Crystal; Symmetry; Method; Remark; Highest phonon frequency [cm-1]
SiAs2Te4; No. 166; r²SCAN+rVV10; may be too low, without LO-TO splitting; 254